Computed values

Q: What does LAK give for TlInMnSnI6 (R3)?
A: The hole effective mass (harmonic mean over directions) is 0.547 m_0 and the largest single-site spin moment (m_max) is 4.470 μB.

Q: What does HISS give for Cd₃Y₄Fe₂ (P2/m, monoclinic) (FM)?
A: The near-Fermi-level density of states (DOS, window half-width ≈ 0.4 eV) is 0.517 states/eV per atom, the spin polarization near the Fermi level is -4.33 % and the largest single-site spin moment (m_max) is 2.569 μB.